Calculated properties

Crystal	Case	Method	Remark	O K-edge onset energy (σ = 0.25 Mb) [eV]	Center of gravity of the O K-edge absorption from 528 to 548 eV [eV]	Position of the only O K-edge absorption peak [eV]
a-InGaZnO4 (cooling rate 3 K/ps)	O atom (neighbours Zn at 1.92 Å (which has 4 O), Zn at 1.94 Å (4 O), Zn at 2.12 Å (4 O), In at 2.12 Å (5 O)), defect-free, quenched sample 4, 1 eV broadening, energy scale calibrated to ZnO's measured peak	r2SCAN with a full core hole	such values missed their lab check; a learned potential made the glass	532.24	538.72	534.4